DFT results

[DFT-PBEsol] L12 Fe3Ga (space group Pm-3m), Ca substituting for Ga, 1 in 8: DOS near E_F (about ±0.4 eV) = 0.735 states/eV per atom, spin polarization near the Fermi level = -31.99 %, total spin moment per cell = 55.55 μ_B, largest local magnetic moment (spin contribution) = 2.393 μ_B
[optPBE-vdW] Ni4Ti7La (space group #44), dopants on mutually distant sites: DOS near E_F (about ±0.4 eV) = 1.509 states/eV per atom
[r²SCAN+SOC] Ta3WC2N2 (space group Pmm2): DOS near E_F (about ±0.4 eV) = 0.369 states/eV per atom
[DFT (LDA)] Al6RhBa (space group #123): DOS near E_F (about ±0.4 eV) = 0.385 states/eV per atom